DFT results

Within r2SCAN+D3(BJ), Zr3Te5Se (R3) (on the lattice of Pt3Te5Se) (remark: without LO-TO splitting) is found to have a highest-frequency Γ mode without LO–TO splitting of 246 1/cm.

Within optPBE-vdW, MgHfCuZn (F-43m) (remark: without LO-TO splitting) is found to have a highest-frequency Γ mode without LO–TO splitting of 255 1/cm.

Within PET-MAD-S 1.6 (machine-learned potential), Cd$_2$CuGaTe$_4$ (I-4) (remark: without LO-TO splitting) is found to have a highest-frequency Γ mode without LO–TO splitting of 198 1/cm.

Cd$_3$Se$_2$Te (P3m1) ((0001) in-plane biaxial strain of +3%, no out-of-plane cell relaxation) was studied in DFT (r2SCAN) (remark: without LO-TO splitting), where its highest-frequency Γ mode without LO–TO splitting equals 183 1/cm.

FeN$_2$ (Pnnm) (fixed RuN$_2$ cell) was studied in DFT (PBEsol) (remark: without LO-TO splitting), where its highest-frequency Γ mode without LO–TO splitting equals 1039 1/cm.

Within r2SCAN+D3(BJ), AlBrS (Pmn2$_1$) (fixed GaSBr cell) (remark: without LO-TO splitting) is found to have a highest-frequency Γ mode without LO–TO splitting of 480 1/cm.

Within DFT (r2SCAN), Al$_6$NiPt$_4$Rh (I4/mmm) (remark: without LO-TO splitting) is found to have a highest-frequency Γ mode without LO–TO splitting of 348 1/cm.

Within hybrid DFT (HSE06), As$_2$Ba$_2$Mg$_2$O (I4/mmm) (remark: without LO-TO splitting) is found to have a highest-frequency Γ mode without LO–TO splitting of 400 1/cm.

Within hybrid DFT (HSE06), FeNi2Te4 (C2/m) (remark: without LO-TO splitting) is found to have a highest-frequency Γ mode without LO–TO splitting of 236 1/cm.

Hg$_4$S$_3$Se$_3$Zn$_2$ (P3m1) ((0001)-plane biaxial strain: -2.25%) was studied in DFT (PBEsol) (remark: without LO-TO splitting), where its highest-frequency Γ mode without LO–TO splitting equals 324 1/cm.

Within PET-OMat-S (machine-learned potential), CdSnTe$_4$Zn$_2$ (I-4) (remark: without LO-TO splitting) is found to have a highest-frequency Γ mode without LO–TO splitting of 160 1/cm.

Ga$_3$MgY$_4$ (P4/mmm) was studied in DFT (PBEsol) (remark: without LO-TO splitting), where its highest-frequency Γ mode without LO–TO splitting equals 258 1/cm.